First-principles data

crystal	space group	system	functional	remark	result
Al(C2H5)(acac) adsorbed on Al-terminated RuAl(100)	-	acac: acetylacetonate	RPBE//rev-vdW-DF2	the same calculation in rev-vdW-DF2 missed its lab check	energy of formation from Al(s), CH4(g), H2O(g) and H2(g) 5.47 eV
melt-quenched amorphous InGaZnO4 (quench rate 3 K/ps)	-	O atom (bonded to 1 In, 1 Ga and 2 Zn; 3.23 Å from the defect) at an O vacancy (charge +2; the missing O was bonded to 1 In and 2 Ga; nearest metals Ga at 2.4 Å, Zn at 2.7 Å, Ga at 2.7 Å, In at 2.8 Å and Zn at 2.8 Å)	HSE06 on r2SCAN geometries	such values missed their lab check; a learned potential made the glass	C_Q(¹⁷O) -1.52 MHz
amorphous multicomponent oxide with In, Ga and Zn cations in a mole ratio of 4:2:3	-	O atom (neighbours Zn at 2.09 Å (which has 4 O), In at 2.16 Å (5 O), In at 2.17 Å (6 O), In at 2.22 Å (5 O); 2.58 Å from the defect) at an O vacancy holding one H (charge +1; as H on metal; the missing O was bonded to 3 In and 1 Zn; nearest metals In at 2.1 Å, In at 2.3 Å, Zn at 2.4 Å, In at 2.7 Å and Zn at 3.1 Å)	r2SCAN ΔSCF	not checked against measurements; a learned potential made the glass; without the cell's charged background, about 0.2 eV higher per unit of positive charge	ΔEB(O 1s) with respect to the pristine-film O average -0.19 eV
decomposition of CH3NC(CH3)N* to CH3CNCH3* and N* on the Sc/Si-terminated (010) surface of ScSi indexed with c < a < b	-	-	optB88-vdW//rev-vdW-DF2	not checked against measurements; the program warned about an electronic state	ΔE of reaction with adsorbates at infinite separation 0.59 eV
a-SiBCN (8 at.% H, Si28B24N54C8H10 supercell)	-	reaction Si-N + H2 → Si-H + H-N of one molecule with one Si-N bond, for a single typical 1.75 Å bond, target Si 4-fold coordinated by N, leaving N attached to 1 B and 2 Si at 109° and 129° to the bond	r2SCAN+rVV10	the glass is a bond-switching model; this glass's gap and easiest reactions may be those of defects	ZPE(pre-reaction complex) − ZPE(free molecule) − ZPE(empty glass) 0.15 eV
gas-phase dissociative ionization e⁻ + BiMe2 → BiMe⁺ + CH3 + 2 e⁻	-	-	CCSD(T)//ωB97X-D3(BJ)	not checked against measurements	reaction threshold energy from thermochemistry at 0 K 9.16 eV
SiH3(NEt2) adsorbed on bare α-Al2O3(0001)	-	coverage 0.73 per nm², reacted: split into SiC4H12N (on Al and O) and H (on Al), 1 Si-H bond opened	RPBE-D3//r2SCAN+rVV10	not checked against measurements; other products may be lower	adsorption energy of the reacted state relative to the gas-phase molecule (negative if exothermic) -2.41 eV
wurtzite aluminium nitride	P63mc	vacancy–Sc defect pair (V_Al–Sc_Al), in the lowest-energy configuration along its migration path	r²SCAN	a rival form or path lies close; not checked against measurements	Ω_rel for q = -3 with EF at the valence-band maximum 11.9 Å3; relaxation volume in charge state -3 with the Fermi level at the conduction band minimum -8.3 Å3